First-principles data

* BaCaPd2Zn2 in P-3m1: r2SCAN reflectance at a wavelength of 450 nm 52 %, reflectance at a wavelength of 550 nm 63 %, reflectance at a wavelength of 633 nm 60 %, reflectance at a wavelength of 650 nm 59 %
* C4H10I3NOPb in P2_12_12_1: HSE06 calculated min. direct gap 4.11 eV, calculated fundamental gap including spin–orbit effects 3.06 eV, calculated spin-orbit-corrected direct band-gap energy 3.19 eV
* Sr3Au2Sn in P4/mmm: r2SCAN E_form -0.74 eV atom⁻¹
* Ta5Tc4Os in P4/mmm: r2SCAN Ta 5d partial density of states at the Fermi level per eV per Ta atom 0.27, Tc 4d partial density of states at the Fermi level per eV per Tc atom 0.18, Os 5d partial density of states at the Fermi level per eV per Os atom 0.30
* Sr2Cu3InSn4 in P-4m2: r2SCAN bulk modulus 60 GPa
* NaMg3(HPO4)2(PO4) in C2/c: r²SCAN shifted to the HSE06 gap refractive index (589 nm, nearly ⊥ ab plane) 1.59, index of refraction at 7° to the a-axis for a wavelength of 589 nm 1.59, refractive index n along [010] at λ = 589 nm 1.63
* C11H9N5O in P2_1: r²SCAN+rVV10 mean atoms-in-molecules (AIM) charge on C 0.49 e, mean atoms-in-molecules (AIM) charge on H 0.15 e, mean atoms-in-molecules (AIM) charge on O -1.25 e, mean atoms-in-molecules (AIM) charge on N -1.10 e
* C8H12N6NiO2S2 in P2_1/c: HSE06 calculated min. direct gap 5.31 eV